Simulation summary

Calculations on tetragonal PbTiO$_{3}$ in #99 (at 4 GPa) with PBEsol on HSE06 bands + SOC yield a μ$_{p}$ at 300 K (isotropic average) of 118.2 cm²/(V s), a hole mobility perpendicular to the c axis at 300 K of 145.2 cm²/(V s) and a μ$_{h}$ along c at 300 K of 64.38 cm²/(V s). With PET-OMAD-S (machine-learned potential), we obtain for cubic NbCu$_{2}$Al in #225 a lowest ω$_{opt}$(Γ) (< 0 if imaginary) of 140.8 cm⁻¹. Calculations on CaO (-1.6% uniaxial strain along [111]) with PBE yield an electron effective mass of 0.58 m_0. When unstrained CaO (phase not stated) is measured, the electron mass is 0.68 m_e (700 to 800 K, polaron, Hall mobility). Calculations on tetragonal Ga$_{2}$AlP$_{2}$Sb in #119 with LDA (remark: without LO-TO splitting) yield a highest Γ-point phonon frequency of 418 cm⁻¹.